Crystal & Space group & Functional & Result \\
\hline
Pd6LaSb3 & P1 & r²SCAN & average atomic basin volume of lanthanum from Bader analysis 21.3 Å³; average atomic basin volume of palladium from Bader analysis 18.8 Å³; average atomic basin volume of antimony from Bader analysis 21.2 Å³ \\
ZnCo2La & R-3m & r²SCAN & average atomic basin volume of lanthanum from Bader analysis 25.5 Å³; average atomic basin volume of cobalt from Bader analysis 17.0 Å³; average atomic basin volume of zinc from Bader analysis 17.2 Å³ \\
CuNd3GeS7 & P6_3 & r²SCAN & average atomic basin volume of neodymium from Bader analysis 18.8 Å³; average atomic basin volume of copper from Bader analysis 13.1 Å³; average atomic basin volume of germanium from Bader analysis 11.9 Å³; average atomic basin volume of sulfur from Bader analysis 26.0 Å³ \\
Cu4Ni2Y3 & C2/m & r²SCAN & average atomic basin volume of yttrium from Bader analysis 15.5 Å³; average atomic basin volume of nickel from Bader analysis 19.3 Å³; average atomic basin volume of copper from Bader analysis 18.7 Å³ \\
LiBa3Ir2O9 & P63/mmc & r²SCAN & average atomic basin volume of lithium from Bader analysis 3.0 Å³; average atomic basin volume of barium from Bader analysis 22.2 Å³; average atomic basin volume of iridium from Bader analysis 10.8 Å³; average atomic basin volume of oxygen from Bader analysis 12.9 Å³ \\
AuSc2Si3 & Fmmm & r²SCAN & average atomic basin volume of scandium from Bader analysis 11.6 Å³; average atomic basin volume of gold from Bader analysis 27.1 Å³; average atomic basin volume of silicon from Bader analysis 18.6 Å³ \\
TcOCl2 & Immm & r2SCAN+rVV10 & average atomic basin volume of technetium from Bader analysis 11.7 Å³; average atomic basin volume of oxygen from Bader analysis 12.6 Å³; average atomic basin volume of chlorine from Bader analysis 24.9 Å³ \\
V2SrCs2O7 & C2/c & r²SCAN & average atomic basin volume of cesium from Bader analysis 35.0 Å³; average atomic basin volume of strontium from Bader analysis 17.8 Å³; average atomic basin volume of vanadium from Bader analysis 7.5 Å³; average atomic basin volume of oxygen from Bader analysis 18.4 Å³ \\